DFT results

DFT (r2SCAN) gives ScOsH5 (space group Cmcm, No. 63) a mean Bader basin volume (Sc) of 10.1 Å³, a mean Bader basin volume (Os) of 17.0 Å³ and a mean Bader basin volume (H) of 5.4 Å³.